Within r²SCAN+rVV10//rev-vdW-DF2, the reaction CH₃CH₂OH* → CH₃CH₂O* + H* on Ru(0001) precovered with 1.3 hfac per nm² (1.59 nm² cell, hfac: hexafluoroacetylacetonate) (remark: the same calculation in rev-vdW-DF2 missed its lab check on clean surfaces' barriers; the barrier may be too high, as the path starts above the reactants' lowest state; the clean surface's cell may differ in width) is found to have a transition-state energy relative to that on the clean surface, both referenced to the gas phase of -0.01 eV.